Computed values

compound & space group & theory & result \\
\hline
Sc2Cr4Fe3C3 & C2/c & DFT (r2SCAN) & Bader partial charge averaged over Sc sites 1.62 e; Bader partial charge averaged over Cr sites 0.82 e; Bader partial charge averaged over Fe sites -0.57 e; Bader partial charge averaged over C sites -1.59 e \\
Ca2Ni3GaAs4 & P-4m2 & DFT (r2SCAN) & Bader partial charge averaged over Ca sites 1.41 e; Bader partial charge averaged over Ni sites -0.15 e; Bader partial charge averaged over Ga sites 0.44 e; Bader partial charge averaged over As sites -0.70 e \\
Fr4MnSb2Cl12 & R-3m & r²SCAN+U+rVV10 & Bader partial charge averaged over Fr sites 0.89 e; Bader partial charge averaged over Mn sites 1.46 e; Bader partial charge averaged over Sb sites 1.68 e; Bader partial charge averaged over Cl sites -0.70 e \\
NbPdTe2 & P21/c & r²SCAN+rVV10 & Bader partial charge averaged over Pd sites -0.51 e; Bader partial charge averaged over Nb sites 1.21 e; Bader partial charge averaged over Te sites -0.35 e \\
La2Pd3P & Fmmm & DFT (r2SCAN) & Bader partial charge averaged over La sites 1.64 e; Bader partial charge averaged over Pd sites -0.80 e; Bader partial charge averaged over P sites -0.90 e \\
Ba3NpS6 & R-3c & r²SCAN+rVV10 & Bader partial charge averaged over Ba sites 1.50 e; Bader partial charge averaged over Np sites 2.00 e; Bader partial charge averaged over S sites -1.08 e \\
Mn(C3H6O)2(SCN)2 & P-1 & r²SCAN+rVV10 & Bader partial charge averaged over N sites -1.46 e; Bader partial charge averaged over H sites 0.07 e; Bader partial charge averaged over Mn sites 1.53 e; Bader partial charge averaged over C sites 0.34 e; Bader partial charge averaged over O sites -1.25 e; Bader partial charge averaged over S sites 0.16 e \\
CuAlCr4S8 & F-43m & DFT (r2SCAN) & Bader partial charge averaged over Cu sites 0.59 e; Bader partial charge averaged over Al sites 2.34 e; Bader partial charge averaged over Cr sites 1.41 e; Bader partial charge averaged over S sites -1.07 e \\
Ba2AuScO4 & P4/mmm & DFT (r2SCAN) & Bader partial charge averaged over Ba sites 1.54 e; Bader partial charge averaged over Au sites 0.17 e; Bader partial charge averaged over Sc sites 2.07 e; Bader partial charge averaged over O sites -1.33 e \\
Sr2MgPt2Al & Ibam & DFT (r2SCAN) & Bader partial charge averaged over Sr sites 1.31 e; Bader partial charge averaged over Mg sites 1.50 e; Bader partial charge averaged over Pt sites -2.92 e; Bader partial charge averaged over Al sites 1.73 e \\
BaH2Te2O8 & P21/c & DFT (r2SCAN) & Bader partial charge averaged over Ba sites 1.73 e; Bader partial charge averaged over H sites 0.64 e; Bader partial charge averaged over Te sites 3.40 e; Bader partial charge averaged over O sites -1.23 e \\
ordered MgSe0.5S0.5 & I-42d & DFT (r2SCAN) & Bader partial charge averaged over Mg sites 1.66 e; Bader partial charge averaged over Se sites -1.64 e; Bader partial charge averaged over S sites -1.69 e \\
Na2LiPaSe4 & P2/m & r²SCAN+rVV10 & Bader partial charge averaged over Na sites 0.86 e; Bader partial charge averaged over Li sites 0.90 e; Bader partial charge averaged over Pa sites 2.17 e; Bader partial charge averaged over Se sites -1.20 e \\
CeY2Cu2Al7 & R-3m & DFT (r2SCAN) & Bader partial charge averaged over Ce sites 1.34 e; Bader partial charge averaged over Y sites 1.40 e; Bader partial charge averaged over Cu sites -1.59 e; Bader partial charge averaged over Al sites -0.14 e \\
KEu2TaO6 & C2/m & DFT (r2SCAN) & Bader partial charge averaged over K sites 0.83 e; Bader partial charge averaged over Eu sites 2.10 e; Bader partial charge averaged over Ta sites 2.84 e; Bader partial charge averaged over O sites -1.31 e \\
Y2MnNi4Ge3 & P-4m2 & DFT (r2SCAN) & Bader partial charge averaged over Y sites 1.75 e; Bader partial charge averaged over Mn sites 0.45 e; Bader partial charge averaged over Ni sites -0.61 e; Bader partial charge averaged over Ge sites -0.50 e \\
La2Mg4CoRh & Amm2 & DFT (r2SCAN) & Bader partial charge averaged over La sites 1.06 e; Bader partial charge averaged over Mg sites 0.98 e; Bader partial charge averaged over Co sites -2.78 e; Bader partial charge averaged over Rh sites -3.26 e \\
Li2RhF6 (lithium hexafluororhodate(IV)) & P42/mnm & DFT (r2SCAN) & Bader partial charge averaged over Li sites 0.92 e; Bader partial charge averaged over Rh sites 2.03 e; Bader partial charge averaged over F sites -0.65 e \\
SbO2F & Pnna & DFT (r2SCAN) & Bader partial charge averaged over Sb sites 3.06 e; Bader partial charge averaged over O sites -1.16 e; Bader partial charge averaged over F sites -0.74 e \\
Ca5Ir & Pnma & DFT (r2SCAN) & Bader partial charge averaged over Ca sites 0.77 e; Bader partial charge averaged over Ir sites -3.83 e \\
Sr2AgAu3Al4 & P-4m2 & DFT (r2SCAN) & Bader partial charge averaged over Sr sites 1.40 e; Bader partial charge averaged over Ag sites -1.11 e; Bader partial charge averaged over Au sites -2.48 e; Bader partial charge averaged over Al sites 1.43 e \\
NaBiGeCl6 & P42nm & r²SCAN+rVV10 & Bader partial charge averaged over Na sites 0.88 e; Bader partial charge averaged over Bi sites 1.78 e; Bader partial charge averaged over Ge sites 1.22 e; Bader partial charge averaged over Cl sites -0.65 e \\
La3RuPd & P-1 & DFT (r2SCAN) & Bader partial charge averaged over La sites 1.01 e; Bader partial charge averaged over Ru sites -1.58 e; Bader partial charge averaged over Pd sites -1.44 e \\
Na3CoSc3O8 & R-3m & r²SCAN+U & Bader partial charge averaged over Na sites 0.87 e; Bader partial charge averaged over Co sites 1.64 e; Bader partial charge averaged over Sc sites 2.06 e; Bader partial charge averaged over O sites -1.30 e \\